formula & functional & remark & harmonic free energy of adsorption at 10 Pa (200 °C) [eV] & harmonic free energy of adsorption at 10 Pa (300 °C) [eV] & harmonic free energy of adsorption at 10 Pa (400 °C) [eV] \\
\hline
MoH2Cp2 adsorbed on Mo(110) & r²SCAN+rVV10//rev-vdW-DF2 & the same calculation in rev-vdW-DF2 missed its lab check on binding energies; some starts fell apart, so it may be short-lived & -1.98 & -1.69 & -1.40 \\
MoO2Cl2 adsorbed on Si-terminated tetragonal MoSi2(112) & r²SCAN+rVV10//rev-vdW-DF2 & the same calculation in rev-vdW-DF2 missed its lab check on binding energies; some starts fell apart, so it may be short-lived & -1.82 & -1.53 & -1.25 \\
O$_2$ on Ru(10-11) & RPBE//rev-vdW-DF2 & the same calculation in rev-vdW-DF2 missed its lab check on binding energies; some starts fell apart, so it may be short-lived & -0.59 & -0.35 & -0.11 \\